Calculated properties

Task: estimate the r2SCAN meta-GGA result for YZrSbO6 (P-31c).
Answer: effective mass of electrons 0.69 m_e

Q: What does vdW-DF2 give for BaHfS3 (barium hafnium sulfide) (R-3)?
A: The effective mass of electrons is 0.84 m_e.

Task: estimate the r2SCAN-L result for Yb2O2S (P-3m1) (at 3 GPa) (remark: doubtful).
Answer: effective mass of electrons 0.68 m_e

Q: What does r2SCAN meta-GGA give for Ca4Cd2As2BiSb (Cm)?
A: The effective mass of electrons is 0.13 m_e.

Task: estimate the vdW-DF2 result for C26H16Te2 (P21/c) (remark: doubtful).
Answer: effective mass of electrons 1.81 m_e

Q: What does EV93 give for Na3Mn2BiO6 (C2)?
A: The effective mass of electrons is 1.95 m_e.

Q: What does DFT (PBEsol) give for KNaSr2Cl6 (R3) (+2.25% [11-20] uniaxial strain)?
A: The effective mass of electrons is 0.43 m_e.

Task: estimate the rev-vdW-DF2 result for cinnabar-type mercury(II) selenide.
Answer: effective mass of electrons 1.21 m_e
As measured, HgSe (zinc blende, F-43m) has an electron mass of 0.03 m_e.